[DD-PBE0 on HSE06 geometries] cubic Y₂O₃ (Ia3̄, No. 206), vacant Y site (VY), charge 0, spin 1/2, on the Y site with 6 O at a mean 2.28 Å, about C2 symmetry, nucleus: Y with 6 O at 2.19 to 2.61 Å, 2.61 Å from the atom with the most spin, mean of 2 alike (remark: the isotropic part lacks core polarization): ⁸⁹Y isotropic hyperfine coupling constant = 1.35 MHz, anisotropic ⁸⁹Y hyperfine parameter b (A∥ = a + 2b) = -0.21 MHz